Simulation summary

compound & symmetry & system & method & electronic density of states near the Fermi level (within about 0.4 eV) [states/eV per atom] \\
\hline
Pt3NiAl6 & P3m1 & - & GGA-PBE & 0.216 \\
Si7C4Ge3 & Imm2 & N on the C site (site 1 of 2), dopant: N, 12.5% & GGA-PBEsol & 0.145 \\